DFT results

HSE06 with spin–orbit coupling gives conduction electrons in Ca4GeP4 (P4_2/nmc) a thermopower S with 1e+18 carriers/cm³ at 300 K of -408 uV/K, a thermopower S with 1e+19 carriers/cm³ at 300 K of -217 uV/K and a thermopower S with 1e+20 carriers/cm³ at 300 K of -70 uV/K.
r²SCAN with spin–orbit coupling gives mobile holes (h⁺) in CdP2 (I4_122) (remark: The undoped crystal's own electrons and holes change the coefficient by 10 μV/K or more up to 10¹⁸ per cm³ at 900 K, and the second set's often at heavier doping and lower temperature too. Those values hang on the gap, and on giving electrons and holes the same relaxation time. r2SCAN usually makes a gap too narrow. HSE06 gives these bands a gap of 1.36 eV) a maximum power factor divided by relaxation time at 300 K of 7.9 ×10¹⁰ W/(m K² s), a maximum power factor divided by relaxation time at 600 K of 22 ×10¹⁰ W/(m K² s) and a maximum power factor divided by relaxation time at 900 K of 38 ×10¹⁰ W/(m K² s).